{"formula": "Al3P2As", "sg": "Imm2, No. 44", "xc": "PET-MAD-S 1.6+D3(BJ) (machine-learned potential)", "min. optical phonon freq. at Γ (imag. as negative) [1/cm]": 115.2}
{"formula": "Al2ZnPdEu", "sg": "Fmm2, No. 42", "xc": "PBEsol+U", "magnetic moment per atom [μB per atom]": 1.43}